DFT results

[hybrid DFT (HSE06)] ZnInAl3 (Cm): bulk modulus B0 = 57 GPa
[PET-OMat-S (machine-learned potential)] Pt2Pd2Hg (Immm, No. 71): bulk modulus B0 = 169 GPa
[DFT (r2SCAN)] Mg3Rh2Cu (P4/mmm): a-axis lattice constant = 3.150 Å, c = 8.984 Å, ρ = 6.375 g/cc, average nearest-neighbor distance = 2.656 Å
[DFT (LDA)] CaCu2O4 (I41/a, No. 88) (remark: doubtful: it includes the strain energy of another functional's geometry): ΔHf = -1.65 eV per atom